DFT results

Task: estimate the PET-OMAD-S (machine-learned potential) result for tetragonal Ca2HgNAs [P4/mmm, #123].
Answer: G_VRH 42.13 GPa, Young's modulus (Voigt–Reuss–Hill average) 104.8 GPa, elastic stiffness c11 129.4 GPa, elastic stiffness c12 21.75 GPa, elastic stiffness c13 44.66 GPa and elastic stiffness c33 134.5 GPa

Task: estimate the PET-MAD-S 1.6 (machine-learned potential) result for RbBa2TlI6 [R3].
Answer: elastic stiffness c44 3.48 GPa, Poisson's ratio (Voigt–Reuss–Hill average) 0.401, polycrystalline longitudinal sound velocity 1.911 km/s, S-wave velocity of the polycrystalline material 0.779 km/s and θD^el 69.57 K

Q: What does DFT-r2SCAN give for La2CoNiO6 [R-3] (+3.6% shear strain between [11-20] and [1-100])?
A: The nearest-neighbor distance averaged over all atoms is 2.011 Å, the minimum distance from Co to its nearest neighbors is 1.881 Å and the longest Co bond length in the first coordination shell is 1.904 Å.

Q: What does SevenNet-l3i5 (machine-learned potential) give for monoclinic Ba2CdCaSe4 [P2/m, #10]?
A: The G_VRH is 14.00 GPa, the Young's modulus (Voigt–Reuss–Hill average) is 37.78 GPa, the Poisson's ratio (Voigt–Reuss–Hill average) is 0.349, the polycrystalline longitudinal sound velocity is 3.459 km/s, the S-wave velocity of the polycrystalline material is 1.666 km/s and the θD^el is 178.3 K.

Q: What does DFT-r2SCAN give for trigonal CdHg2S3 [P3m1, #156] (remark: without LO-TO splitting)?
A: The highest-frequency Γ mode without LO–TO splitting is 283 cm⁻¹.

Task: estimate the SevenNet-l3i5+D3(BJ) (machine-learned potential) result for tetragonal SrNbNO2 [I4cm, #108] (uniaxial [110] strain of +1%, laterally clamped).
Answer: E_strained − E_unstrained 1.072 meV atom⁻¹ and σ (uniaxial, tension positive) 2.559 GPa

Q: What does optB88-vdW give for tetragonal Au2AgAl [P4/mmm, #123]?
A: The calculated electronic band gap is 0.00 eV.

Task: estimate the DFT-PBEsol result for monoclinic B5N3P2 [Cm, #8].
Answer: ΔHf -0.55 eV/atom

Q: What does DFT-HSE06 give for tetragonal LaAuGa6 [P4/mmm, #123] ((100) plane strained biaxially by +2%, remaining dimensions unchanged)?
A: The calculated electronic band gap is 0.00 eV.

Task: estimate the HISS+SOC result for cubic Rb3RhH6 [Fm-3m, #225] (-2.4% [110] uniaxial strain).
Answer: calculated electronic band gap 5.15 eV

Task: estimate the DFT-r2SCAN result for monoclinic Ga3AlN3As [Cm, #8].
Answer: V/N 13.5 Å³/atom

Q: What does DFT-HSE06 give for monoclinic ordered CuGa0.5Al0.5 [C2/m, #12]?
A: The ΔHf is -0.08 eV/atom.

Q: What does DFT-HSE06 give for tetragonal Cs2TiBr5I [I4mm, #107] ((110) biaxial strain, ε = -0.5%)?
A: The calculated lowest direct band-gap energy E_dir is 2.374 eV.

Q: What does DFT-PBEsol give for monoclinic Cu3Al5 [P2/m, #10]?
A: The V/N is 14.0 Å³/atom.

Q: What does DFT-HSE06 give for rhombohedral LiGeNO [R3m, #160]?
A: The calculated electronic band gap is 4.12 eV.

Q: What does HSEsol give for tetragonal Rh5Cd [P4/mmm, #123] (-1.2% [110] uniaxial strain)?
A: The V/N is 14.0 Å³/atom.

Task: estimate the PET-OMAD-S (machine-learned potential) result for orthorhombic Y4As3S [Cmmm, #65].
Answer: θD^el 350.1 K

Task: estimate the DFT-HSE06 result for pyrochlore Lu2Ti2O7 [Fd-3m].
Answer: calculated lowest direct band-gap energy E_dir 4.364 eV

Q: What does HISS give for tetragonal Na2CuAsS4 [I-42m, #121] (remark: doubtful)?
A: The hole eff. mass (directional harmonic avg.) is 1.681 m₀.

Task: estimate the DFT-r2SCAN result for monoclinic CaMg5Se6 [Cm, #8].
Answer: mass density 3.180 g cm⁻³, nearest-neighbor distance averaged over all atoms 2.588 Å, lattice parameter a 7.396 Å, unit-cell edge length b 12.87 Å, c 7.389 Å and lattice parameter β (conventional cell) 109.4 °

Q: What does r2SCAN+D4 give for cubic MgSiF6 (magnesium fluosilicate) [Fm-3m, #225]?
A: The lowest zone-center optical phonon frequency (negative if imaginary) is -62.33 cm⁻¹, the mean electronic dielectric constant ε∞ is 1.812, the polarization-averaged long-wavelength refractive index is 1.346 and the Δn (ne − no) is 0.000.

Q: What does DFT-r2SCAN give for MgZnSe2 [R3m] (-3.6% biaxial strain in the (0001) plane, other dimensions held)?
A: The calculated lowest direct band-gap energy E_dir is 2.493 eV.

Task: estimate the HISS result for CuSiS3 [Pmma].
Answer: calculated electronic band gap 0.00 eV

Q: What does r2SCAN+SOC give for tetragonal Ge13C [I-4m2, #119] ((001) biaxial strain, ε = -1%)?
A: The calculated electronic band gap is 0.00 eV.